Simulation summary

Mo(NtBu)2(NMe2)2 adsorbed on amorphous SiO2 with 4.1 Si-CH3 per nm², associative (non-dissociative) adsorption at 0.34 nm⁻² / r²SCAN+rVV10 (remark: one small patch, and a learned potential made the glass) / net Bader charge on the adsorbate 0.02 e / vacuum level shift on adsorption 0.01 eV
Ga2O3 in the amorphous state, Ga atom (neighbours O at 1.82, 1.90, 1.99, 2.00 and 2.01 Å; nearest metal Ga at 2.89 Å; 2.43 Å from the defect) at interstitial H (charge +1; as a hydroxyl; nearest metals Ga at 2.4 Å, Ga at 2.5 Å, Ga at 2.6 Å, Ga at 2.6 Å and Ga at 2.7 Å) / r²SCAN ΔSCF (remark: not checked against measurements; a learned potential made the glass; without the cell's charged background, about 0.2 eV higher per unit of positive charge) / core-level Ga 2p binding-energy shift (relative to its element's mean in the defect-free film) 0.40 eV
the Si-terminated fluorite CoSi2(111) / 11.4 N atoms per nm² / Si-terminated fluorite CoSi2(111) junction, listed from the bottom up, close-packed rows parallel, the two leads twinned / DFT (PBEsol) (remark: the same calculation in r2SCAN missed its lab check; an idealized interface; a lower structure may exist) / work of separation (at the weakest cut) 2.44 J/m²
amorphous InGaZnO_x (In/Ga/Zn molar ratio 10/1/1), O atom (bonded to 3 In; 3.13 Å from the defect) at an O vacancy holding one H (charge +1; as H on metal; the missing O was bonded to 4 In; nearest metals In at 2.2 Å, In at 2.2 Å, In at 2.3 Å, In at 2.3 Å and In at 3.4 Å) / LAK on r²SCAN geometries (remark: such values missed their lab check; a learned potential made the glass) / quadrupole coupling C_Q of ¹⁷O 2.29 MHz
tetragonal PbZr0.5Ti0.5O3(001) film (space group P4mm) between two short-circuited SrO-terminated SrIrO3(001) electrodes, 17 cation planes thick, ending in (Zr,Ti)O2, ordered alloy, cubic perovskite SrIrO3 strained to fit the film, abrupt single-domain model / HSE06 band edges on the r²SCAN+rVV10 line-up (remark: this method missed its lab check; sensitive to spin; a band edge is near the Fermi level in r2SCAN+rVV10, so carriers may spill into the film) / electron barrier (interface that the polarization points away from) 2.63 eV / electron barrier (interface that the polarization points toward) 0.46 eV / hole barrier (interface that the polarization points away from) 0.94 eV / hole barrier (interface that the polarization points toward) 3.11 eV
hexagonal zinc oxide ZnO [P63mc], mixed threading dislocation, Burgers vector 1/3⟨11-23⟩, line along [0001], glide plane (1-100), core structure: 5/7 ring, dipole array with cores 18 Å apart / r2SCAN meta-GGA (remark: not checked against measurements) / shortest Zn-O bond (at the core) 1.90 Å / longest Zn-O bond (at the core) 2.09 Å
cubic Ir [Fm-3m], relaxed [111] tensile loading at a fixed hydrostatic pressure of −2 GPa, stress and strain measured from equilibrium at that pressure / r2SCAN meta-GGA (remark: past the first instability in r2SCAN) / volume change (at 7.5% tensile strain) 4.9 % / volume change (at 10% tensile strain) 6.7 % / volume change (at 12.5% tensile strain) 8.5 % / volume change (at 15% tensile strain) 10.0 % / volume change (at 17.5% tensile strain) 11.7 % / volume change (at 20% tensile strain) 13.4 %
charge-compensated Y-doped HfO2, space group Pbcn (No. 60), 6.25% cation-site doping, 1.56% of O sites vacant, fully relaxed Hf30Y2O63 supercell, one special quasi-random structure / HSE06 on r²SCAN+rVV10 geometries (remark: not checked against measurements) / highest filled level relative to the polar Pca21 phase's (aligned at the anions) -0.31 eV / lowest empty level relative to the polar Pca21 phase's (aligned at the anions) -0.23 eV
the gas-phase ion-pair formation e⁻ + GaMe(NMe3) → Ga(NMe3)⁺ + CH3⁻ + e⁻ / ωB97M-V//ωB97X-D3(BJ) (remark: not checked against measurements) / thermochemical threshold energy at 0 K 7.29 eV
the gas-phase dissociative ionization e⁻ + Si(iBu)F2 → SiF2⁺ + iBu + 2 e⁻ / r²SCAN-D4//ωB97X-D3(BJ) (remark: not checked against measurements) / thermochemical threshold energy at 0 K 12.23 eV
cubic Ru-Ti compound RuTi [Pm-3m], H bound to the Ru vacancy / r²SCAN+rVV10 on rescaled r²SCAN geometries (remark: not checked against measurements) / log10 of the vacancies per host atom needed to trap half of the H (100 °C) -14.1 / log10 of the vacancies per host atom needed to trap half of the H (400 °C) -7.8 / log10 of the vacancies per host atom needed to trap half of the H (800 °C) -4.9
polar orthorhombic (Pca21) HfO2 with La on 6.25% of the cation sites, Y on 6.25% of the cation sites and compensating vacancies on 3.12% of the O sites, stress-free, one quasi-random Hf28La2Y2O62 cell / r²SCAN+rVV10 / mean Bader charge of La 2.14 e / mean Bader charge of Hf 2.72 e / mean Bader charge of Y 2.25 e / mean Bader charge of O -1.37 e
breakdown of CH3C(O)NC already adsorbed on ruthenium (0001) into CH3CO* and CN* / optB88-vdW//rev-vdW-DF2 (remark: not checked against measurements) / reaction energy (each species adsorbed separately) 0.11 eV
CH3CH2OH_ads on nickel (111) / detailed balance with unit sticking on rev-vdW-DF2 (remark: this method missed its lab check on binding energies) / log10 of the desorption rate constant in s⁻¹ (200 °C) 9.9 / log10 of the desorption rate constant in s⁻¹ (300 °C) 10.9 / log10 of the desorption rate constant in s⁻¹ (400 °C) 11.6
gas-phase dissociation SnMe3(OMe)⁻ → SnMe2(OMe)⁻ + CH3 / ωB97M-V//ωB97X-D3(BJ) (remark: not checked against measurements; the ion is at best metastable) / dissociation energy at 0 K 0.64 eV
(100)-cut slab of θ-Al2O3 (C2/m) with 6 cationic layers and vacuum on both sides, indexed on a 11.8 × 2.9 × 5.6 Å cell, 2×1 cell, with 1 × (O replaced by 2 F) on each face per 33 Å² cell / r²SCAN on r²SCAN+rVV10 geometries (remark: not checked against measurements) / surface energy (mean of both faces, relative to the crystal and free HF and H2O at 0 K) 0.43 J/m2 / energy relative to the bulk α (corundum, R-3c) phase and free HF and H2O at 0 K 127.4 meV per cation / energy of the crystal that it was cut from relative to the bulk α (corundum, R-3c) phase 54.6 meV per cation / energy change from the bare film (per O replaced by 2 F, taking up HF and giving off H2O, negative if favorable) -0.746 eV / magnitude of the difference between its faces' vacuum levels 0.00 eV
gaseous c-C5HF7⁺, doublet, cation of: 1,3,3,4,4,5,5-heptafluorocyclopentene / ωB97X-D3(BJ) / zero-point energy 1.665 eV
clean (110)-oriented RuAl surface, Sn atom (in Cl2Sn; bonded to 2 Cl, and to Ru of the surface) of reacted SnCl4 (split into Cl2Sn (on Ru) and 2 × Cl (on Al and Ru)), adsorbed at an areal density of 1.00/nm² / PBEsol ΔSCF on r²SCAN+rVV10 geometries (remark: not checked against measurements; other products may be lower) / core-level Sn 3d5/2 binding-energy shift (relative to Sn bonded to 4 Cl in gaseous SnCl4, after adding the adsorbate-free surface's work function) -4.39 eV
surface step CH2C(O)CHCHCHCH* + O* → CH2C(O)CHCCHCH* + OH* on the (111) face of rhodium / RPBE//rev-vdW-DF2 (remark: not checked against measurements) / reaction energy (each species adsorbed separately) 0.30 eV
amorphous InGaZnO_x (In/Ga/Zn molar ratio 2/1/1), Ga atom (bonded to 5 O at 1.83 to 2.23 Å), non-defective cell, melt-quench realization 3 / HSE06 on r²SCAN geometries (remark: such values missed their lab check; a learned potential made the glass) / quadrupole coupling C_Q of ⁷¹Ga 14.4 MHz
Si(100)-(2×1):H,OH (one OH and one H per dimer, every OH on the same side of the row) after substituting F for 0.8 OH per nm², A = 1.18 nm² per surface cell / HSE06//r²SCAN+rVV10 (remark: r2SCAN+rVV10 missed its lab check on level shifts) / highest occupied level of the slab's upper half (relative to vacuum) -5.43 eV / lowest unoccupied level of the slab's upper half (relative to vacuum) -3.66 eV
Σ17 (410)[001] symmetric tilt grain boundary in fluorite NiSi2 / r2SCAN meta-GGA (remark: a lower structure may exist) / shortest Ni-Ni distance 2.51 Å / shortest Ni-Si distance 2.23 Å / shortest Si-Si distance 2.27 Å
InGaZnO4 in the amorphous state, Zn atom (bonded to 4 O; 2.60 Å from the defect) at interstitial H (charge -1; as a hydroxyl; nearest metals Zn at 2.3 Å, Ga at 2.4 Å, Zn at 2.6 Å, Ga at 2.7 Å and Zn at 2.7 Å) / LAK on r²SCAN geometries (remark: such values missed their lab check; a learned potential made the glass; the structure isn't a minimum in HSE06; it may ionize in a larger cell; metals trap two of the electrons, and in HSE06 such forms are almost never as stable as charge +1; includes a lasting rearrangement of the glass) / quadrupole coupling C_Q of ⁶⁷Zn 18.3 MHz
an extra Al atom in amorphous Si4O5N2, charge 0, mean over cells / r2SCAN meta-GGA (remark: not checked against measurements; a learned potential made the glass; charge or spin leaves the guest in some cells; a lower path may be missing) / barrier to migrate 10 Å from its lowest site 3.68 eV